First-principles data

formula & symmetry & case & theory & calculated E$_{gap}$ [eV] & experimental value \\
\hline
Pb$_{4}$Ge$_{2}$SeTe$_{5}$ & P3m1 & keeping the Pb$_{4}$Sn$_{2}$SeTe$_{5}$ lattice & HSE06 hybrid DFT & 1.15 & - \\
wurtzite ZnSe & - & - & DD-RSH-CAM & 3.07 & band gap = 2.83 eV (wurtzite) \\
Zr$_{2}$Ge & I4/mcm & - & HISS+SOC & 0.00 & - \\
Ba$_{4}$PBiO & I4mm & +0.75% [100]/[001] shear strain & HSE06 hybrid DFT & 1.12 & - \\
SrNbOsGa & F-43m & - & CAM-B3LYP & 3.29 & - \\
Al4NP2As & P-4m2 & - & SCAN0 & 2.57 & - \\
Pt$_{5}$Sn & P$\bar{1}$ & - & optB88-vdW & 0.00 & - \\
MoWSe$_{2}$Te$_{2}$ & P$\bar{6}$m2 & - & HSE06 hybrid DFT & 0.96 & - \\